Simulation summary

1. (210)-oriented MoNiB2 surface [Pnma, orthorhombic]: RPBE adsorption energy of whole N2 in RPBE -0.40 eV
2. BiScO4 [Cmmm]: r²SCAN electronic permittivity by r2SCAN 5.39
3. (10-11)-oriented As4S3 surface [R-3m, rhombohedral]: r2SCAN+rVV10 (remark: perhaps lowered by a distortion) surface energy 0.5 J/m²
4. ScTi2N3 [P-3m1]: GGA-PBEsol calculated band gap 0.0 eV
5. Sr2La2O5 [Cmce, orthorhombic]: HSE calculated least direct gap 4.95 eV, density 6.20 g/cm³, energy above competing phases 84 meV/atom
6. Li4Sr3Si2N6 [C2/m, monoclinic]: r2SCAN+rVV10, without spin-orbit coupling, averaged at 300 K, over all directions mean hole mass 0.91 mₑ
7. Ba2Sn3Sb6 [Pnma]: r2SCAN+rVV10 net magnetic moment 0.0 μB per atom
8. Ag4CdGe2S7 [Cc]: DD-RSH-CAM with spin-orbit coupling calculated excess of the least direct gap over the band gap by DD-RSH-CAM 0.08 eV
9. β-Bi2Ti4O11, start: r²SCAN: GW (G₀W₀@r2SCAN) calculated band gap 3.8 eV [observed: Bi2Ti4O11 (monoclinic, C2/c): optical gap = 3.24 eV (powder, UV-Vis diffuse reflectance)]
10. RbCu4S3 [P4/mmm, tetragonal]: r²SCAN bulk modulus 51 GPa
11. (110)-oriented Nb2OsB2 surface [P4/mnc, tetragonal]: r²SCAN surface energy 3.1 J/m²
12. Y10C3Sb4 [I4/mmm, tetragonal]: r²SCAN shear modulus 48 GPa, Young's modulus 120 GPa
13. Sc6Te3Se2 [C2/m, monoclinic]: r²SCAN elongation of the equilibrium shape 1.01, flatness of the equilibrium shape 1.008, share of the equilibrium shape on its main form of face 65 %, mean surface energy of the equilibrium shape 0.48 J/m², formation energy of a 5 nm particle -1.184 eV per atom, sphericity of the equilibrium shape 0.81
14. Ba3Sr4O7 [R-3m, rhombohedral]: r²SCAN density 5.50 g/cm³, energy above competing phases 22 meV/atom, cohesive energy 5.23 eV/atom
15. Sr2YTaO6 [P21/c]: r²SCAN density 6.38 g/cm³, energy above competing phases -45 meV/atom, cohesive energy 6.74 eV/atom
16. Sc3GaC [Pm-3m, cubic]: r²SCAN surface energy of the lowest termination of the easiest face 1.37 J/m², work function of the lowest termination of the easiest face 3.24 eV
17. Sr2CuTeO6 [I4/m]: r2SCAN+U+rVV10 density 6.18 g/cm³, energy above competing phases -26 meV/atom
18. Ba16Co15RhO48 [P-1, triclinic]: r2SCAN+U (remark: the magnetic order is undecided) largest atomic moment 0.94 μB, magnetisation 0.02 T, lead of parallel spins over the best other order -2 meV per magnetic atom
19. ZrRh7 [Fm-3m]: r²SCAN net magnetic moment 0.0 μB per atom
20. (001)-oriented Ta3Te2 surface [I4/mmm, tetragonal]: r2SCAN+D4 surface energy 0.2 J/m²
21. (10-1)-oriented Pd13B2 surface [P-1, triclinic]: RPBE surface energy 1.2 J/m²
22. Ba2CeMnO5 [Imma], ion: O, by: vacancy, directions: 1: r2SCAN+U (on a learned potential's structures, which DFT didn't relax again where its forces were small, with any size correction from that potential's own relaxations) (remark: here with no correction for the supercell's size) migration barrier for O by vacancies along the easiest path 0.80 eV
23. ordered CuIn0.5Ga0.5S2 [I-4, tetragonal]: DD-r2SCANH with spin-orbit coupling calculated band gap 1.7 eV
24. (211)-oriented famatinite In0.25Ga0.75As surface: r²SCAN surface energy 0.8 J/m²